Computed values

[r²SCAN+SOC] monoclinic Sn5Pb3Si2 in Cm: density of states within about 0.2 eV of the Fermi level = 0.102 states/eV per atom
[PBEsol+SOC] cubic Ti3Ge in Pm-3n, with the lattice vectors of Ti3Sn: density of states within about 0.2 eV of the Fermi level = 1.733 states/eV per atom, largest spin moment on one atom = 0.000 μB
[WC] cubic ScCo2In in Fm-3m: density of states within about 0.2 eV of the Fermi level = 0.438 states/eV per atom, mean Fermi velocity = 2.762 10⁵ m/s
[HSE] FeSi-type MnSi: density of states within about 0.2 eV of the Fermi level = 0.320 states/eV per atom, spin polarisation near the Fermi level = -27.64 %, largest spin moment on one atom = 3.054 μB; vs experiment: ordered moment = 0.4 μB (B20, for Mn, approximate, low-temperature helical phase)
[r²SCAN] trigonal HfV3Ga2C2 in P3m1, with the lattice vectors of HfV3Al2C2: density of states within about 0.2 eV of the Fermi level = 0.476 states/eV per atom
[HSE] Ti2AlN in P63/mmc, +0.5% biaxial strain in the (0001) plane: density of states within about 0.2 eV of the Fermi level = 0.355 states/eV per atom, energy relative to the unstrained cell = 0.674 meV/atom, mean in-plane stress, positive in tension = 1.756 GPa
[HSE12s] tetragonal Au2CdGeTe4 in I-42m, with the lattice vectors of Au2CdSiTe4: density of states within about 0.2 eV of the Fermi level = 0.013 states/eV per atom
[DFT-LDA] hexagonal Hf3NbC2N2 in P-6m2, with the lattice vectors of Hf3ZrC2N2: density of states within about 0.2 eV of the Fermi level = 0.255 states/eV per atom
[r²SCAN] cubic ScPt2Pb in Fm-3m, with the lattice vectors of ScCo2Pb: density of states within about 0.2 eV of the Fermi level = 0.426 states/eV per atom, mean Fermi velocity = 7.187 10⁵ m/s
[DFT-LDA] cubic CmPt2 in Fd-3m: density of states within about 0.2 eV of the Fermi level = 0.561 states/eV per atom, spin polarisation near the Fermi level = -18.75 %, largest spin moment on one atom = 6.574 μB
[r²SCAN] tetragonal ZrNbCN in P4/mmm: density of states within about 0.2 eV of the Fermi level = 0.362 states/eV per atom, mean Fermi velocity = 7.865 10⁵ m/s, Drude plasma energy (mean over directions) = 7.304 eV, Drude plasma energy (in the basal plane) = 7.345 eV, Drude plasma energy (along c) = 7.221 eV, resistivity times mean free path, ρλ (mean over directions) = 7.634 10⁻¹⁶ Ω m²
[HSE] PtGeSi in P4/nmm: density of states within about 0.2 eV of the Fermi level = 0.289 states/eV per atom
[GGA-PBEsol] cubic Ba2CoSbO6 in Fm-3m (remark: not the ground state): density of states within about 0.2 eV of the Fermi level = 0.613 states/eV per atom, spin polarisation near the Fermi level = -81.90 %, shear modulus (Hill average) = 50.25 GPa, Young's modulus (Hill average) = 134.8 GPa, elastic constant C11 = 166.0 GPa, elastic constant C12 = 129.2 GPa
[r²SCAN] orthorhombic Y2Ni2Sn in Immm: density of states within about 0.2 eV of the Fermi level = 0.647 states/eV per atom
[rVV10] monoclinic ZrWS4 in Cm: density of states within about 0.2 eV of the Fermi level = 0.621 states/eV per atom, shear modulus (Hill average) = 24.45 GPa, Young's modulus (Hill average) = 62.91 GPa, Poisson's ratio (Hill average) = 0.286
[GGA-PBEsol] orthorhombic HfRhSi2 in Pmn2_1, with the lattice vectors of HfNiSi2: density of states within about 0.2 eV of the Fermi level = 0.357 states/eV per atom
[WC] orthorhombic TiCuZnAl in Pmmm: density of states within about 0.2 eV of the Fermi level = 0.698 states/eV per atom, mean Fermi velocity = 3.590 10⁵ m/s
[rev-vdW-DF2] cubic Pd7Ag in Fm-3m (remark: doubtful): density of states within about 0.2 eV of the Fermi level = 1.563 states/eV per atom
[GGA-PBEsol] CaZn3Al in I4mm: density of states within about 0.2 eV of the Fermi level = 0.418 states/eV per atom, Drude plasma energy (mean over directions) = 6.805 eV, Drude plasma energy (in the basal plane) = 6.566 eV, Drude plasma energy (along c) = 7.258 eV, resistivity times mean free path, ρλ (mean over directions) = 9.782 10⁻¹⁶ Ω m², resistivity times mean free path, ρλ (in the basal plane) = 9.910 10⁻¹⁶ Ω m²
[r²SCAN] tetragonal CaCu3Si in I4mm: density of states within about 0.2 eV of the Fermi level = 0.406 states/eV per atom, Drude plasma energy (mean over directions) = 5.498 eV, Drude plasma energy (in the basal plane) = 5.285 eV, Drude plasma energy (along c) = 5.902 eV, resistivity times mean free path, ρλ (mean over directions) = 11.76 10⁻¹⁶ Ω m², resistivity times mean free path, ρλ (in the basal plane) = 12.31 10⁻¹⁶ Ω m²
[N12-SX] orthorhombic NbSi in Cmcm, with the lattice vectors of ZrSi: density of states within about 0.2 eV of the Fermi level = 0.461 states/eV per atom, mean Fermi velocity = 6.096 10⁵ m/s
[EV93] tetragonal CeFeGe3 in I4mm (remark: doubtful: the average over energy may be far from the value at the Fermi level itself, and can even change the other way): density of states within about 0.2 eV of the Fermi level = 1.038 states/eV per atom
[r²SCAN+D3(BJ)+SOC] tetragonal La2RhCuC in P4/mmm, with the lattice vectors of La2RhAuC: density of states within about 0.2 eV of the Fermi level = 0.407 states/eV per atom
[OFR2] monoclinic TiGeSi in C2/m, with the lattice vectors of MoGeSi: density of states within about 0.2 eV of the Fermi level = 0.823 states/eV per atom